Calculations on cubic CsPbF₃ with DFT (r2SCAN) yield a ratio of bulk modulus to shear modulus of 2.55, a longitudinal elastic wave velocity (v_l) of 3.46 km s⁻¹, a transverse speed of sound of 1.75 km s⁻¹, a Debye-averaged speed of sound of 1.97 km s⁻¹, a Θ_D of 207 K and a minimum lattice thermal conductivity of 0.49 W/m·K.
Calculations on L12 FePt₃ in #221 with DFT (r2SCAN) yield a real part of the dielectric function at 633 nm of -19 and an imaginary permittivity ε″ at 633 nm of 42.
With DFT (r2SCAN), we obtain for Li3CeBi2Se6 in C2/m a Bader volume averaged over Li sites of 4.2 Å^3, a Bader volume averaged over Ce sites of 21.2 Å^3, a Bader volume averaged over Bi sites of 23.2 Å^3 and a Bader volume averaged over Se sites of 36.1 Å^3.
With DFT (r2SCAN), we obtain for ZrTiW₄ in #216 an occupation n_4d per Zr atom of 3.0, a band center ε_4d − E_F of occupied Zr states of -1.77 eV, an occupation n_3d per Ti atom of 2.7, a band center ε_3d − E_F of occupied Ti states of -1.32 eV, an occupation n_5d per W atom of 5.0 and a band center ε_5d − E_F of occupied W states of -2.42 eV.
With DFT (r2SCAN), we obtain for Rb₂Pa(PO₄)₂ in #147 an n-type DOS effective mass of 8.7 mₑ, a conduction-band effective DOS at 300 K of 6.4e+20 per cm³, a gap to the next-higher conduction band in the same spin channel of 0.00 eV, an energy separation to the opposite-spin conduction band minimum of 0.23 eV, a hole density-of-states effective mass of 27 mₑ and a valence-band effective DOS at 300 K of 3.6e+21 per cm³.
Calculations on TaSiSb in #129 with DFT (r2SCAN) yield a distance between nearest silicon atoms of 2.59 Å, a nearest-neighbour bond length d(Ta–Si) of 2.67 Å and a nearest-neighbour bond length d(Ta–Sb) of 2.84 Å.
With DFT (r2SCAN), we obtain for AuP₂ in #15 a ρλ figure of merit along the worst transport axis of 26.4 ×10⁻¹⁶ Ω m².
With r²SCAN+U shifted to the HSE06 gap, we obtain for Bi₂MnScO₆ in #15 a direct absorption onset at α = 1 μm⁻¹ of 3.36 eV, a calculated excess of the optical onset over the energy gap of 0.03 eV, a direct absorption onset at α = 10 μm⁻¹ of 4.24 eV, an absorption coefficient at 589 nm from direct transitions of 0.00 per μm and a photovoltaic efficiency limit of a 0.5 μm film from direct optical transitions of 1.6 %.
Calculations on Tl₂CaCl₃F in #71 with r²SCAN + spin-orbit coupling yield a valence-band spin splitting Δ_v of 0.00 meV, a VB spin-splitting coefficient α of 0.00 eV Å, a conduction-band spin splitting of 0.00 meV and a SOC-induced spin-splitting parameter α (conduction band) of 0.00 eV Å.
With r²SCAN+rVV10, we obtain for C₃₆H₃₈ in #2 an effective mass of electrons along the crystallographic a axis of 2.7 mₑ.
Calculations on C₉H₁₁Br₂NO₅ in #2 with r²SCAN+rVV10 yield a Bader volume averaged over C sites of 7.0 Å^3, a Bader volume averaged over H sites of 5.7 Å^3, a Bader volume averaged over O sites of 15.6 Å^3, a Bader volume averaged over N sites of 5.9 Å^3 and a Bader volume averaged over Br sites of 34.8 Å^3.
Calculations on C8H8S4 in P21/c with r²SCAN+rVV10 yield an electron band mass of 2.90 mₑ.